Calculated properties

otherwise H-terminated Ge(110), gain peak (mostly the Si-H stretch of SiH2 bonded to C and Ge) in the infrared difference spectrum (after less before, reacting groups only, field normal to the surface, 20 cm-1 line width) of the step SiH3CH3(g) → SiH2CH3* + H* (at two bonded surface atoms (bare Ge and bare Ge)), 1.4 nm² surface cell / r2SCAN+rVV10 (remark: not checked against measurements; this method's intensities are noisy on Si and Ge, and weak ones by twofold or more; the product may have lower forms) / IR intensity gain per cell, expressed as a single line of equal peak height: 3.0 km/mol
amorphous SiO₂ slab bearing 4.1 OH per square nanometer of surface, gain peak (mostly the O-H stretch of hydrogen-bonded OH bonded to Si; the lower in wavenumber of 2 such) in the infrared difference spectrum (after less before, reacting groups only, field normal to the surface, 20 cm-1 line width) of the step O-H* + SiMe3(NMe2) → O-SiMe2(NMe2)* + CH4, 1.5 nm² surface cell / r2SCAN+rVV10 (remark: not checked against measurements; one small patch, and a learned potential made the glass; noisy force constants; the product may have lower forms) / IR intensity gain per cell, expressed as a single line of equal peak height: 280 km/mol
hydroxylated alpha-Al₂O₃ (0001) carrying 15.3 × 10¹⁴ bridging OH/cm², gain peak (mostly the bend of OH bonded to two Al and Hf; the higher in wavenumber of 2 such) in the infrared difference spectrum (after less before, reacting groups only, field normal to the surface, 20 cm-1 line width) of the step O-H* + HfI4 → O-HfI3* + HI, 1.4 nm² surface cell / r2SCAN+rVV10 (remark: not checked against measurements; the product may have lower forms) / IR intensity gain per cell, expressed as a single line of equal peak height: 77 km/mol
Si(111), with one H on each top Si atom, gain peak (mostly the rock of CH3 bonded to N; the lower in wavenumber of 2 such) in the infrared difference spectrum (after less before, reacting groups only, field normal to the surface, 20 cm-1 line width) of the step Si-H* + Hf(NEtMe)4 → Si-Hf(NEtMe)3* + HNEtMe, 1.2 nm² cell / r2SCAN+rVV10 (remark: not checked against measurements; this method's intensities are noisy on Si and Ge, and weak ones by twofold or more; the product may have lower forms) / IR intensity gain per cell, expressed as a single line of equal peak height: 9.6 km/mol